{"compound": "AuAl2", "space_group": "Fm-3m", "system": "O migration by the interstitial mechanism, at the highest saddle for diffusion in three dimensions, O next to 3 Al", "method": "r2SCAN", "vibrational energy ħω of O in the fixed host (lower of two modes across the path) [meV]": 38, "vibrational energy ħω of O in the fixed host (higher of two modes across the path) [meV]": 75}
{"compound": "orthorhombic TiSi2", "space_group": "Fddd", "system": "migration of the O interstitial, O surrounded by 3 Si and 1 Ti at the rate-determining saddle point for three-dimensional diffusion", "method": "r2SCAN", "vibrational energy ħω of O in the fixed host (lower of two modes across the path) [meV]": 40, "vibrational energy ħω of O in the fixed host (higher of two modes across the path) [meV]": 72}